{"compound": "NH₂/NH-terminated β-Si₃N₄(0001) (6.0 NH₂ nm⁻², 6.0 NH nm⁻²)", "system": "band of the Si-C stretch of CH3 bonded to Si (mixed with the symmetric Si-N stretch of NH bonded to two Si; one mode per cell) at the reacting site after the step N-H* + SiMe3Cl → N-SiMe3* + HCl, simulation cell of 1.5 nm²", "method": "r2SCAN+rVV10", "remark": "the product may have lower forms; less sure, as it couples to atoms that were held", "band composition (share of the assigned motion) [%]": 36}